Simulation summary

[HSE06] scheelite hafnium germanate, manganese substitutional on germanium (Mn_Ge), 1 in 4: theoretical widest gap near the Fermi level = 3.151 eV, theoretical gap between filled and empty levels = 3.151 eV, net spin moment of the cell = 3 μB, largest spin moment on one atom = 2.647 μB